DFT results

Within RPA@PBEsol, IrV₂ (I4/mmm) (remark: doubtful: it includes the strain energy of another functional's geometry) is found to have a formation energy of -0.4 eV per atom.
Within PET-OMAD-S (machine-learned potential), In5BAs6 (Pm) is found to have a formation energy of 0.0 eV per atom.